Simulation summary

Formula; Symmetry; Theory; Remark; Formation energy [eV/atom]
Hg5Sn; R32; DFT (r2SCAN); doubtful: it relaxed to a cell whose proportions differ from the given one's by over 8%; 0.09
ordered CdSe₀.₅Te₀.₅; #160; DFT-PBE; -; -0.52
SnGe2Se3; C2/m; MACE-MPA-0 (machine-learned potential); -; -0.28
Al₂Ni₃Ti₃; #6; DFT-PBEsol; -; -0.42